Simulation summary

When neutral interstitial ruthenium in hcp elemental ruthenium (36-atom simulation cell, with respect to the elemental phases) is calculated with DFT-PBEsol, the energy of formation is 9.70 eV. We ran DFT-PBEsol on neutral aluminum on the tantalum site in orthorhombic intermetallic TiTa2NbAl12 (Pmmm) (32-atom simulation cell, with respect to the elemental phases) and found that its energy of formation is 2.18 eV. When a neutral C interstitial in PdZn (R-3m) (32-atom cell, Pd-rich) is calculated with DFT (LDA) (remark: doubtful), the energy of formation is 3.01 eV. When a neutral vacancy on the oxygen sublattice (site 3 of 6) in orthorhombic ordered Hf0.75Zr0.25O2 (Amm2) (24-atom simulation cell, with respect to the elemental phases) is calculated with SevenNet-l3i5 (machine-learned potential), the energy of formation is 6.21 eV. We ran DFT (LDA) on neutral sulfur on the selenium site in rhombohedral ordered PbS0.5Se0.5 (R-3m) (28-atom simulation cell, with respect to the elemental phases) (remark: doubtful) and found that its energy of formation is -0.18 eV. We ran r2SCAN+D3(BJ) on a neutral vacancy on the tantalum sublattice (site 2 of 2) in 4Hb-tantalum(IV) selenide (P6_3/mmc) (36-atom supercell, Se-rich conditions) and found that its energy of formation is 1.67 eV. When neutral indium on the silver site in α′-Ag3In (Pm-3m) (32-atom supercell, Ag-rich conditions) is calculated with DFT-r2SCAN (remark: doubtful), the energy of formation is 0.33 eV. When a neutral Sn vacancy in a sheet of SnGeSe4 (36-atom cell, from the pure elements) is calculated with RPBE (remark: doubtful: it includes the strain energy of another functional's geometry), the energy of formation is 3.32 eV. When a neutral N interstitial in PtTe (R-3m) (28-atom cell, Te-rich) is calculated with DFT-PBE, the energy of formation is 3.04 eV. We ran SevenNet-l3i5 (machine-learned potential) on a neutral Sb vacancy in rhombohedral Sb2Se3 (R-3m) (35-atom cell, Se-rich) (remark: doubtful: it includes the strain energy of another functional's geometry) and found that its energy of formation is 0.12 eV. We ran DFT-PBE on a neutral vacancy on the antimony sublattice in trigonal Hf6NiSb2 (hafnium nickel antimonide) (P31m) (27-atom simulation cell, with respect to the elemental phases) and found that its energy of formation is 3.91 eV. We ran DFT-r2SCAN on a neutral vacancy on the niobium sublattice (site 1 of 2) in rhombohedral ordered Hf0.5Ti0.5NbSi2 (R3m) (32-atom simulation cell, with respect to the elemental phases) and found that its energy of formation is 2.17 eV. We ran DFT-PBE on neutral gallium on the aluminum site in rhombohedral ordered Ga1.5Al0.5O3 (R3) (40-atom simulation cell, with respect to the elemental phases) (remark: doubtful: it includes the strain energy of another functional's geometry) and found that its energy of formation is 3.25 eV. When a neutral vacancy on the aluminum sublattice in hexagonal Zr2AlN (zirconium aluminum nitride) (P6_3/mmc) (32-atom simulation cell, with respect to the elemental phases) is calculated with DFT-PBE, the energy of formation is 2.94 eV. We ran DFT (LDA) on a neutral vacancy on the sulfur sublattice (site 3 of 4) in hexagonal TaW2MoS8 (tantalum tungsten molybdenum sulfide) (P-6m2) (36-atom simulation cell, with respect to the elemental phases) (remark: doubtful: it includes the strain energy of another functional's geometry) and found that its energy of formation is 4.12 eV. We ran DFT-r2SCAN on a neutral vacancy on the selenium sublattice in trigonal Cd2HgS2Se (P3m1) (biaxially strained by +1.6% in the (0001) plane (ordered-cell indices), supercell of 24 atoms, chemical potentials of the pure elements) (remark: doubtful: it includes the strain energy of another functional's geometry) and found that its energy of formation is 1.86 eV. When a neutral vacancy on the oxygen sublattice (next to 1 Hf, 1 Ti and 1 Zr) in orthorhombic ordered Hf0.25Ti0.25Zr0.5O2 (C222) (36-atom simulation cell, with respect to the elemental phases) is calculated with DFT-PBEsol, the energy of formation is 6.03 eV. We ran DFT-PBEsol on neutral aluminum on the gallium site in monoclinic ordered Ga0.5Al0.5P0.5Sb0.5 (Cm) (biaxially strained by -1.5% in the (10-10) plane (ordered-cell indices), supercell of 36 atoms, chemical potentials of the pure elements) and found that its energy of formation is -0.04 eV. We ran LAK on a neutral S vacancy (site 4 of 4) in NbW2SnS8 (P-6m2) (36-atom cell, from the pure elements) (remark: doubtful: it includes the strain energy of another functional's geometry) and found that its energy of formation is -1.16 eV. When a neutral vacancy on the cadmium sublattice (site 2 of 2) in trigonal MgCd2Hg3Te6 (magnesium cadmium mercury telluride) (P3m1) (36-atom simulation cell, with respect to the elemental phases) is calculated with DFT (LDA) (remark: doubtful: it includes the strain energy of another functional's geometry), the energy of formation is 2.52 eV. We ran DFT-PBEsol on the neutral vacancy in fcc gold (27-atom simulation cell, with respect to the elemental phases) (remark: doubtful) and found that its energy of formation is 0.62 eV. Measurements on Au (Fm-3m) find a vacancy formation energy of 0.97 eV. We ran DFT-PBE on neutral lithium on the magnesium site (site 7 of 7) in orthorhombic intermetallic LiMg14Sn (Amm2) (32-atom simulation cell, with respect to the elemental phases) (remark: doubtful: it includes the strain energy of another functional's geometry) and found that its energy of formation is -0.23 eV. When a neutral As vacancy in gray As (R-3m) (32-atom cell, from the pure elements) is calculated with WC (remark: doubtful: it includes the strain energy of another functional's geometry), the energy of formation is 1.55 eV. When a neutral Ge-on-Si antisite in wurtzite SiGe (P63mc) (36-atom cell, Ge-rich) is calculated with DFT-PBE, the energy of formation is 0.06 eV. When neutral interstitial phosphorus in triclinic ordered Al0.25Ga0.75P0.25As0.5Sb0.25 (P1) (32-atom simulation cell, with respect to the elemental phases) is calculated with PET-OMat-S (machine-learned potential), the energy of formation is 2.17 eV. We ran r2SCAN+D3(BJ) on the neutral hydrogen interstitial in monoclinic ScSb3Se4Te2 (Cm) (30-atom simulation cell, with respect to the elemental phases) and found that its energy of formation is 1.14 eV. When a neutral H interstitial in beta-Ga2Se3 (Cc) (30-atom cell, Se-rich) is calculated with DFT-PBEsol (remark: doubtful: it includes the strain energy of another functional's geometry), the energy of formation is 0.99 eV. We ran PET-OMat-S (machine-learned potential) on neutral zinc on the sulfur site in tetragonal ordered ZnS0.5Se0.5 (P-4m2) (32-atom simulation cell, with respect to the elemental phases) and found that its energy of formation is 4.17 eV. When neutral selenium on the sulfur site in hexagonal TaMoS2Se2 (P-6m2) (24-atom simulation cell, with respect to the elemental phases) is calculated with PBE+D3(BJ), the energy of formation is 0.36 eV. We ran SCAN on a neutral vacancy on the oxygen sublattice (site 4 of 4) in monoclinic ordered Ge0.75Si0.25O2 (C2) (24-atom simulation cell, with respect to the elemental phases) (remark: doubtful: it includes the strain energy of another functional's geometry) and found that its energy of formation is 3.31 eV. We ran DFT-r2SCAN on neutral aluminum on the antimony site in tetragonal ordered In0.5Al0.5Sb (P-4m2) (32-atom simulation cell, with respect to the elemental phases) and found that its energy of formation is 2.37 eV. We ran DFT (LDA) on a neutral C vacancy in Si5C (Imm2) (30-atom cell, Si-rich) (remark: doubtful: it includes the strain energy of another functional's geometry) and found that its energy of formation is 2.06 eV.